Calculated properties

Within DFT-r2SCAN, tetragonal Zr4AgIn5 (P4/mmm) is found to have a mean interband ε2 from 800 to 2500 nm of 22.

Within r2SCAN+U shifted to the HSE06 gap, tetragonal FeRhTeO6 (P42nm) is found to have a refractive index at 589 nm (across c) of 2.45 and a refractive index at 589 nm (along c) of 2.68.